First-principles data

- strontium iridium germanide SrIr₂Ge₂ (I4/mmm), (001) facet: RPA, on RPBE's structures adsorption energy of CO in the RPA -0.29 eV
- Y₂Au₃Al₅ intermetallic (Ibam): r2SCAN meta-GGA volume 19.4 Å³/atom
- calcium molybdenum oxide CaMo₂O₄ (I-4m2): HSE06 hybrid DFT calculated least direct gap 2.27 eV, density 5.83 g/cm³, energy above competing phases 131 meV/atom
- yttrium molybdenum carbide Y₂Mo₂C₃ (C2/m): DFT (PBEsol) net magnetic moment 0.00 μB/atom
- gallium titanium oxide Ga₄TiO₈ (C2/m), (20-1) facet: HSE06, as a correction to r2SCAN electron affinity by HSE06 5.59 eV, ionisation energy by HSE06 9.86 eV
- TiO(SO4) (Pnma): HSEsol net magnetic moment 0.00 μB/atom
- Ag₂HgGeTe₄ (I-4): r2SCAN meta-GGA formation energy -0.13 eV/atom
- CaPb₂O₂Br₂ (C2/m): G0W0 with spin-orbit coupling calculated band gap 3.74 eV
- strontium manganese fluoride SrMn₂F₆ (P-31m): r2SCAN+U formation energy -3.35 eV/atom
- Hf5Sn3B (P63/mcm), (21-30) surface: r2SCAN meta-GGA surface energy 1.57 J/m2
- hafnium nitride Hf₅N₂ (C2/c): DFT-LDA density 13.92 g/cm³, energy above competing phases 16 meV/atom, states at Fermi level 0.58 per eV per atom
- lithium strontium nitride LiSrN (Pnma): r2SCAN meta-GGA formation energy -0.61 eV/atom
- beta-Ca2SiO4 (P21/c): G0W0 from r2SCAN, before the exciton calculated band gap by G0W0, before the exciton 7.85 eV
- magnesium chromium nitride Mg₂CrN₃ (Cmc2₁): r2SCAN+rVV10 largest atomic moment 0.90 μB, magnetisation 0.17 T, lead of parallel spins over the best other order 5 meV per magnetic atom
- calcium nickel silicide Ca₂Ni₁₂Si₇ (P-6): r2SCAN meta-GGA formation energy -0.57 eV/atom
- copper germanide Cu₄Ge (I4/m), wavelength: 633, thickness: 10: r2SCAN, for the best-conducting or the mean polarisation energy of the lowest plasmon for the best-conducting or the mean polarisation 17.11 eV
- L12 TaRh₃ (211): DFT (PBEsol) surface energy 3.12 J/m2
- barium lanthanum iron oxide Ba₆La₂Fe₄O₁₅ (Cc), C at an interstitial site: r2SCAN+U binding energy of one added C atom -2.77 eV, volume that one added C atom takes up 12.7 Å³, change of the cell's net moment with one C atom added -2 μB
- In2AlN3 (I-4m2), (116) surface: r2SCAN+rVV10 surface energy 1.89 J/m2
- Ag₂O₃ (silver(III) oxide) (Fdd2), (130) facet: r2SCAN meta-GGA surface energy 1.07 J/m2
- Ti₂AlC MAX phase: r2SCAN meta-GGA density 4.04 g/cm³, energy above competing phases -13 meV/atom, cohesive energy 5.94 eV/atom, states at Fermi level 0.31 per eV per atom; vs experiment: density 4.1 g/cm³ (211 MAX phase)
- cobalt aluminum germanide Co₆Al₅Ge (Cmmm): r2SCAN meta-GGA formation energy -0.46 eV/atom
- calcium magnesium oxide CaMg₃O₄ (Cmmm): r2SCAN meta-GGA electronic permittivity by r2SCAN 3.24
- ZrGe₂O₆ (Pbcn): r2SCAN meta-GGA volume 10.0 Å³/atom